First-principles data

compound; symmetry; system; functional; remark; result
NaFeAlH₆; #149; neutral F at an interstitial site, 72-atom supercell; mTASK; -; net spin magnetisation per cell 1.012 Bohr magnetons
Rb₄Cl₃Br; #139; S dopant on a Cl site (site 1 of 2), 1/15 substitution; r2SCAN; -; "net spin magnetisation per cell 1 Bohr magnetons; largest atomic spin magnetic moment 0.864 Bohr magnetons"
Gd₂Ge₂O₇; #1; neutral Gd monovacancy (site 1 of 4), 44-atom supercell; r2SCAN; -; "net spin magnetisation per cell 48 Bohr magnetons; largest atomic spin magnetic moment 6.756 Bohr magnetons"
Na₃AlAs₂; #72; neutral Al monovacancy, 48-atom supercell; HLE16; -; "net spin magnetisation per cell 3.002 Bohr magnetons; largest atomic spin magnetic moment 0.364 Bohr magnetons"
YInZnS₃; #63; neutral antisite Y on the Zn sublattice, 36-atom supercell; r2SCAN+rVV10; -; "net spin magnetisation per cell 1 Bohr magnetons; largest atomic spin magnetic moment 0.109 Bohr magnetons"
Cs₃CdBr₅; #140; Ga dopant on a Cd site, 1/4 substitution; TM; -; "net spin magnetisation per cell 1 Bohr magnetons; largest atomic spin magnetic moment 0.326 Bohr magnetons"
triclinic CaGe₂O₅; -; Cr dopant on a Ca site, 1/4 substitution; r2SCAN+rVV10; -; "net spin magnetisation per cell 4 Bohr magnetons; largest atomic spin magnetic moment 3.301 Bohr magnetons"
K3CuC4N4; R3c; neutral C vacancy (3-fold site), 48-atom cell; r2SCAN; -; "net spin magnetisation per cell 2 Bohr magnetons; largest atomic spin magnetic moment 1.252 Bohr magnetons"
zinc-blende BP; -; Br dopant on a P site, 1/27 substitution; TPSS; doubtful: the moment doesn't fit the electron count, so bands are partly filled on this k-mesh; "net spin magnetisation per cell 0.667 Bohr magnetons; largest atomic spin magnetic moment 0.039 Bohr magnetons"
ZnGa2O4; I41/amd; Pd substituting for Ga, 1 in 8; PBEsol; doubtful: the moment doesn't fit the electron count, so bands are partly filled on this k-mesh; "net spin magnetisation per cell 0.874 Bohr magnetons; largest atomic spin magnetic moment 0.488 Bohr magnetons"
HfPtS₂Se₂; #164; Br dopant on a Se site, 1/8 substitution; HSE06; doubtful; net spin magnetisation per cell 1 Bohr magnetons
LiCrS₂; #12; neutral Li monovacancy, 32-atom supercell; HSE06; doubtful; "net spin magnetisation per cell 0.000 Bohr magnetons; largest atomic spin magnetic moment 2.918 Bohr magnetons"
PbCdZn2Se4; I-4; Ag substituting for Pb, 1 in 4; r2SCAN; doubtful: the moment doesn't fit the electron count, so bands are partly filled on this k-mesh; "net spin magnetisation per cell 0.759 Bohr magnetons; largest atomic spin magnetic moment 0.073 Bohr magnetons"
Li₄OsH₆; #167; Ir dopant on an Os site, 1/4 substitution; r2SCAN+SOC; doubtful; "net spin magnetisation per cell 0.382 Bohr magnetons; largest atomic spin magnetic moment 0.087 Bohr magnetons; largest absolute orbital contribution to an atom's magnetic moment 0.001 Bohr magnetons"
CsRbAg₂HfSe₄; #3; Bi dopant on a Hf site, 1/4 substitution; MS0; -; "net spin magnetisation per cell 1.001 Bohr magnetons; largest atomic spin magnetic moment 0.143 Bohr magnetons"
Hf2Pt2AlSb; Fdd2; neutral Hf vacancy, 24-atom cell; HSE06; doubtful; "net spin magnetisation per cell 0.252 Bohr magnetons; largest atomic spin magnetic moment 0.019 Bohr magnetons"